DFT results

InGaZnO₄ in the amorphous state, O atom (bonded to 3 In and 1 Ga; to 2 In and 1 Ga without the defect; 3.35 Å from the defect) at interstitial H (charge -1; as a hydroxyl; nearest metals Zn at 2.3 Å, Ga at 2.5 Å, Zn at 2.8 Å, Ga at 2.9 Å and Ga at 3.2 Å) / DFT-r2SCAN (remark: not checked against measurements; a learned potential made the glass; it may ionize in a larger cell; metals trap two of the electrons, and in HSE06 such forms are almost never as stable as charge +1; includes a lasting rearrangement of the glass; without the cell's charged background, about 0.2 eV higher per unit of positive charge; with the core hole its sign may differ) / O 1s binding energy shift in the initial-state approximation, relative to the O mean in the pristine film -0.01 eV / initial-state O 1s core-level binding energy shift relative to the same atom in the defect-free structure 0.47 eV